{"formula": "dissociative ionization of gas-phase NbO₂Br by electron impact to give NbOBr⁺ + O + 2e⁻", "xc": "ωB97M-V//ωB97X-D3(BJ)", "remark": "not checked against measurements", "thermochemical threshold at 0 K [eV]": 14.42}
{"formula": "Σ5 (201) twin boundary in B20 CoSi", "xc": "PBEsol + Landauer transport", "remark": "the same calculation in r2SCAN missed its lab check on pure metals' clean boundaries; sensitive to the cell, as the crystal has few channels; its magnetic state is unsure", "spin-up RA product [fΩ m²]": 74.0, "spin-down specific resistance [fΩ m²]": 74.0}
{"formula": "gaseous Ge(vinyl)3", "case": "name: trivinylgermanium", "xc": "binary-encounter-Bethe (BEB) theory on Hartree-Fock orbitals with an ωB97M-V threshold", "remark": "not checked against measurements", "peak total electron-impact ionisation cross-section [Å²]": 18.0, "electron energy at the peak of the ionisation cross section [eV]": 68}
{"formula": "first transition state in the aqueous cleavage of the Si-C bond of Si(OH)3-CH=CH2 (a cluster model of a low-k film, as made or after a plasma) by HF", "case": "3 further explicit waters, etchant at 1 mol/L, associative path; at this point: Si-F forms and H transfer", "xc": "B3LYP-D4/C-PCM", "Si–C distance to the leaving group [Å]": 1.861, "imaginary-mode frequency νi (magnitude) [cm⁻¹]": 159, "forming Si–F bond distance [Å]": 2.155, "attack angle relative to the bond to the leaving group [degrees]": 82}
{"formula": "H_i in amorphous InGaZnO₄ with a low mass density of 5.24 g/cm³", "case": "averaged over samples, EF at the CBM, relative to ½H₂", "xc": "DD-PBE0", "remark": "a learned potential made the glass; the activation energy is too high, to judge by measurements", "E_form,min + E_mig (long-range), charge +1 [eV]": 0.93}
{"formula": "filled Re3B-type V₃PN", "case": "structure optimized with r2SCAN, axes chosen so that b > c > a", "xc": "PBEsol + Boltzmann transport with a constant relaxation time", "remark": "the same calculation in r2SCAN missed its lab check on Hall coefficients for a constant mean free path", "295 K ordinary Hall coeff. (low field, B along a, − for electrons, + for holes) [×10⁻¹⁰ m³/C]": -0.759, "295 K ordinary Hall coeff. (low field, B along b, − for electrons, + for holes) [×10⁻¹⁰ m³/C]": -2.04, "295 K low-field ordinary Hall coefficient (B along c, electrons negative, holes positive) [×10⁻¹⁰ m³/C]": -3.77, "ordinary Hall effect (OHE) coefficient averaged over orientations at 295 K (weak field, negative for electrons) [×10⁻¹⁰ m³/C]": -2.19}
{"formula": "La₃Pd₄", "sg": "R3̄, no. 148", "case": "at the r2SCAN equilibrium geometry", "xc": "PBEsol + Boltzmann transport with a constant mean free path", "remark": "not checked against measurements", "[ρ(B) − ρ(0)]/ρ(0) (orbital, B ⊥ J, mean of three axes, Bλ = 100 T nm) [%]": 3.7, "[ρ(B) − ρ(0)]/ρ(0) (orbital, B ⊥ J, mean of three axes, Bλ = 1000 T nm) [%]": 94, "relative resistivity change from orbital motion in a longitudinal magnetic field, averaged over three axes at Bℓ = 100 T nm [%]": 2.0, "relative resistivity change from orbital motion in a longitudinal magnetic field, averaged over three axes at Bℓ = 1000 T nm [%]": 39}
{"formula": "CCO* → CO* + C* on Ru(0001)", "xc": "optB88-vdW//rev-vdW-DF2", "remark": "not checked against measurements", "reaction energy E_rxn, non-interacting separate adsorbates [eV]": -0.62}
{"formula": "a-HfO₂ with an OH site density of 6.7 sites/nm²", "case": "reaction HfCl4 → HfCl3* + Cl* at a full inhibitor layer of butylamine (bound by BuNH2 + OH* → C4H10N* + H2O; 4.2 per nm²), less one molecule per cell,, cell footprint 1.19 nm²", "xc": "HSE06-D3(BJ)//r2SCAN+rVV10", "remark": "not checked against measurements; an unconfirmed saddle; one patch of a glass that a learned potential made", "transition-state energy relative to the separated reactants [eV]": -2.05, "activation barrier from the adsorbed state [eV]": 0.18, "change in transition-state energy due to the inhibitor (inhibited − uninhibited, most favorable site on each) [eV]": 0.32}
{"formula": "gaseous Hf(SiH3)(OMe)3", "case": "name: trimethoxo(silyl)hafnium", "xc": "binary-encounter-Bethe (BEB) theory on Hartree-Fock orbitals with an ωB97M-V threshold", "remark": "not checked against measurements; Hartree-Fock's electronic state may differ from DFT's", "total electron-impact ionization cross section at 10 eV [Å²]": 0.337, "total electron-impact ionization cross section at 12 eV [Å²]": 0.861, "total electron-impact ionization cross section at 15 eV [Å²]": 3.07, "total electron-impact ionization cross section at 20 eV [Å²]": 7.27, "total electron-impact ionization cross section at 30 eV [Å²]": 13.9, "total electron-impact ionization cross section at 50 eV [Å²]": 19.5}
{"formula": "gas-phase ion-pair formation e⁻ + In(EtCp)Me2 → In(EtCp)Me⁺ + CH3⁻ + e⁻", "xc": "B2GP-PLYP-D3(BJ)//ωB97X-D3(BJ)", "remark": "not checked against measurements", "thermochemical threshold at 0 K [eV]": 8.19}
{"formula": "hydroxylated m-ZrO₂(1̄11) with 4.5 bridging OH/nm²", "case": "reaction O-H* + Ru(EtCp)2 → O-Ru(EtCp)* + EtCpH (Ru(EtCp)2 = bis(ethylcyclopentadienyl)ruthenium) at a full inhibitor layer of butylphosphonic acid (bound by BuPO3H2 + OH* → PC4H10O3* + H2O; 4.5 per nm²), A = 1.33 nm², P = 10 Pa", "xc": "transition-state theory on HSE06-D3(BJ)//r2SCAN+rVV10", "remark": "not checked against measurements; from a constrained structure, not a true saddle; the final products' energy is unknown; the reference layer relaxed to a lower form; with estimated vibrations", "log₁₀ of the net reaction rate per surface site (s⁻¹) at 150 °C, side reactions ignored": -115.6, "log₁₀ of the net reaction rate per surface site (s⁻¹) at 250 °C, side reactions ignored": -93.9, "log₁₀ of the net reaction rate per surface site (s⁻¹) at 350 °C, side reactions ignored": -79.1}
{"formula": "isolated neutral Lu–Pt diatomic system", "case": "b = 0 trajectory on the lowest electronic state found, as a function of relative translational energy", "xc": "scalar-relativistic r2SCAN", "remark": "not checked against measurements; lacks spin-orbit coupling, which matters here", "minimum approach distance at an energy of 1 eV [Å]": 1.758, "minimum approach distance at an energy of 3 eV [Å]": 1.710, "minimum approach distance at an energy of 10 eV [Å]": 1.599, "minimum approach distance at an energy of 30 eV [Å]": 1.431, "minimum approach distance at an energy of 100 eV [Å]": 1.202}
{"formula": "gaseous OsO3F", "case": "name: fluorotrioxoosmium", "xc": "ωB97X-D3(BJ)", "stockholder (Hirshfeld) charge on Os [e]": 0.89, "lowest Hirshfeld (stockholder) charge at any one oxygen centre [e]": -0.24, "max. Hirshfeld charge on one O atom [e]": -0.23, "stockholder (Hirshfeld) charge on F [e]": -0.19, "Hirshfeld spin on Os": 0.49, "lowest Hirshfeld spin population on a single O atom": 0.01}
{"formula": "alpha-aluminum(III) oxide", "case": "P_{O}, defect conc. 1E20/cm³, zero charge, 1 unpaired e⁻, directional avg.", "xc": "HSE06 (partly with r2SCAN force constants) + T-matrix and Boltzmann transport", "remark": "the same calculation in r2SCAN missed its lab check; leaves out scattering by the defect's spin or reorientation", "lattice thermal conductivity at room temperature with defect scattering from the mass difference only [W/m-K]": 36.4, "lattice thermal conductivity κL at room temperature including only the force-constant perturbation of the defect [W/m-K]": 28.5}
{"formula": "amorphous Ga-Zn oxide (Ga:Zn = 1:2)", "case": "O atom (bonded to 1 Ga and 3 Zn; 3.12 Å from the defect) at an O vacancy (charge +2; the missing O was bonded to 2 Ga and 2 Zn; nearest metals Zn at 1.6 Å, Zn at 2.1 Å, Ga at 2.4 Å, Ga at 2.9 Å and Zn at 3.1 Å)", "xc": "HSE06 on r2SCAN geometries", "remark": "such values missed their lab check; a learned potential made the glass; includes a lasting rearrangement of the glass", "oxygen-17 quadrupolar coupling C_Q [MHz]": -2.92}